monoclinic MoRu2 (space group C2/m, no. 12) by DFT (r2SCAN) → shear modulus 147 GPa, modulus of elasticity in tension 380 GPa
B33 HfNi (space group Cmcm) by DFT (r2SCAN) → shear modulus 35 GPa, modulus of elasticity in tension 98 GPa
orthorhombic Sc2TiN (space group Immm, no. 71) by r2SCAN+rVV10 → shear modulus 51 GPa, modulus of elasticity in tension 132 GPa
triclinic In7WSe20 (space group P1, no. 1) by r2SCAN+rVV10 → shear modulus 11 GPa, modulus of elasticity in tension 27 GPa
orthorhombic AgInTeSe (space group I212121, no. 24) by DFT (r2SCAN) → shear modulus 14 GPa, modulus of elasticity in tension 37 GPa
Sr3Ta4O12 (space group Im-3m) by DFT (r2SCAN) → shear modulus 109 GPa, modulus of elasticity in tension 275 GPa
orthorhombic Mn4FeGa (space group Cmmm, no. 65) by DFT (r2SCAN) → shear modulus 68 GPa, modulus of elasticity in tension 168 GPa
monoclinic PbSn3O5 (space group P21, no. 4) by DFT (r2SCAN) → shear modulus 25 GPa, modulus of elasticity in tension 63 GPa
HfTa3C2 (space group P-3m1) by DFT (r2SCAN) → shear modulus 92 GPa, modulus of elasticity in tension 245 GPa
Ca2Hf7O16 (space group R-3) by r2SCAN+rVV10 → shear modulus 101 GPa, modulus of elasticity in tension 259 GPa
orthorhombic RbCu2I3 (space group Pnma, no. 62) by DFT (r2SCAN) → shear modulus 7 GPa, modulus of elasticity in tension 17 GPa
orthorhombic Sc4CoGe8 (space group Pmm2, no. 25) by DFT-PBEsol → shear modulus 57 GPa, modulus of elasticity in tension 143 GPa
orthorhombic Ru2Ir (space group Cmcm, no. 63) by DFT (r2SCAN) → shear modulus 196 GPa, modulus of elasticity in tension 496 GPa
Cs2ZnSnTe4 (space group I-42m) by DFT (r2SCAN) → shear modulus 10 GPa, modulus of elasticity in tension 24 GPa
Rh4GeSb3 (space group Pm) by r2SCAN+rVV10 → shear modulus 69 GPa, modulus of elasticity in tension 180 GPa
Zr5Pb3 (space group P63/mcm) by r2SCAN+rVV10 → shear modulus 47 GPa, modulus of elasticity in tension 123 GPa